Within r2SCAN + spin-orbit coupling, orthorhombic Rb8Sb2Se in Immm, orthorhombic is found to have a valence-band spin splitting of 0.00 meV, a VB spin-splitting coefficient α of 0.00 eV Å, a magnitude of the conduction-band spin splitting of 0.00 meV and a spin-splitting coefficient αCB of 0.00 eV Å.
cubic rubidium aluminum hydride (Rb3AlH6) in Fm-3m, cubic was studied in r2SCAN + spin-orbit coupling, where its valence-band spin splitting equals 0.00 meV, its VB spin-splitting coefficient α equals 0.00 eV Å, its magnitude of the conduction-band spin splitting equals 0.00 meV and its spin-splitting coefficient αCB equals 0.00 eV Å.
orthorhombic strontium platinum hydride (Sr2PtH6) in Cmce, orthorhombic was studied in r2SCAN + spin-orbit coupling, where its valence-band spin splitting equals 0.00 meV, its VB spin-splitting coefficient α equals 0.00 eV Å, its magnitude of the conduction-band spin splitting equals 0.00 meV and its spin-splitting coefficient αCB equals 0.00 eV Å.
orthorhombic CuHgSBr in Pbam, orthorhombic was studied in r2SCAN + spin-orbit coupling, where its valence-band spin splitting equals 0.00 meV, its VB spin-splitting coefficient α equals 0.00 eV Å, its magnitude of the conduction-band spin splitting equals 0.00 meV and its spin-splitting coefficient αCB equals 0.00 eV Å.
Within r2SCAN + spin-orbit coupling, ReO3Cl in P21/c is found to have a valence-band spin splitting of 0.00 meV, a VB spin-splitting coefficient α of 0.00 eV Å, a magnitude of the conduction-band spin splitting of 0.00 meV and a spin-splitting coefficient αCB of 0.00 eV Å.
Li6NBr3 in Ibca was studied in r2SCAN + spin-orbit coupling, where its valence-band spin splitting equals 0.00 meV, its VB spin-splitting coefficient α equals 0.00 eV Å, its magnitude of the conduction-band spin splitting equals 0.00 meV and its spin-splitting coefficient αCB equals 0.00 eV Å.
C20H15N3O in P-1 was studied in r2SCAN + spin-orbit coupling, where its valence-band spin splitting equals 0.00 meV, its VB spin-splitting coefficient α equals 0.00 eV Å, its magnitude of the conduction-band spin splitting equals 0.00 meV and its spin-splitting coefficient αCB equals 0.00 eV Å.
Within r2SCAN + spin-orbit coupling, monoclinic C6H16Cl4N4Pt in P2_1/c, monoclinic is found to have a valence-band spin splitting of 0.00 meV, a VB spin-splitting coefficient α of 0.00 eV Å, a magnitude of the conduction-band spin splitting of 0.00 meV and a spin-splitting coefficient αCB of 0.00 eV Å.
triclinic calcium tin sulfide (Ca5Sn3S11) in P-1, triclinic was studied in r2SCAN + spin-orbit coupling, where its valence-band spin splitting equals 0.00 meV, its VB spin-splitting coefficient α equals 0.00 eV Å, its magnitude of the conduction-band spin splitting equals 0.00 meV and its spin-splitting coefficient αCB equals 0.00 eV Å.
monoclinic CaB5O8(OH)·H2O in P2_1/c, monoclinic was studied in r2SCAN + spin-orbit coupling, where its valence-band spin splitting equals 0.00 meV, its VB spin-splitting coefficient α equals 0.00 eV Å, its magnitude of the conduction-band spin splitting equals 0.00 meV and its spin-splitting coefficient αCB equals 0.00 eV Å.
cubic lanthanum cobalt scandium oxide (La2CoScO6) in Fm-3m, cubic was studied in r2SCAN + spin-orbit coupling, where its valence-band spin splitting equals 0.00 meV, its VB spin-splitting coefficient α equals 0.00 eV Å, its magnitude of the conduction-band spin splitting equals 0.00 meV and its spin-splitting coefficient αCB equals 0.00 eV Å.
Within r2SCAN + spin-orbit coupling, orthorhombic Li8As2Se in Immm, orthorhombic is found to have a valence-band spin splitting of 0.00 meV, a VB spin-splitting coefficient α of 0.00 eV Å, a magnitude of the conduction-band spin splitting of 0.00 meV and a spin-splitting coefficient αCB of 0.00 eV Å.
Na2CdPdCl6 in P1 was studied in r2SCAN + spin-orbit coupling, where its valence-band spin splitting equals 0.00 meV and its magnitude of the conduction-band spin splitting equals 1 meV.
monoclinic RaPoO3 in P2_1/m, monoclinic was studied in r2SCAN + spin-orbit coupling, where its valence-band spin splitting equals 0.00 meV, its VB spin-splitting coefficient α equals 0.00 eV Å, its magnitude of the conduction-band spin splitting equals 0.00 meV and its spin-splitting coefficient αCB equals 0.00 eV Å.
Within r2SCAN + spin-orbit coupling, triclinic C16H13BrO in P-1, triclinic is found to have a valence-band spin splitting of 0.00 meV, a VB spin-splitting coefficient α of 0.00 eV Å, a magnitude of the conduction-band spin splitting of 0.00 meV and a spin-splitting coefficient αCB of 0.00 eV Å.
monoclinic C6H4N10S2Zn in C2/c, monoclinic was studied in r2SCAN + spin-orbit coupling, where its valence-band spin splitting equals 0.00 meV, its VB spin-splitting coefficient α equals 0.00 eV Å, its magnitude of the conduction-band spin splitting equals 0.00 meV and its spin-splitting coefficient αCB equals 0.00 eV Å.